Computed values

Crystal; Space group; System; Theory; Lowest optical phonon at the zone centre (negative if imaginary) [cm⁻¹]
orthorhombic Nb2Ir5Al; #47; -; PET-OMat-S (machine-learned potential); 33.52
C14H8S6; P21/c; at 4 GPa; r2SCAN+D3(BJ); 23.32
rhombohedral In7As5Sb2; #160; -; PET-OMAD-S+D3(BJ) (machine-learned potential); 21.56
CdZn3S3Se; P3m1; -; PET-OMAD-S (machine-learned potential); 35.59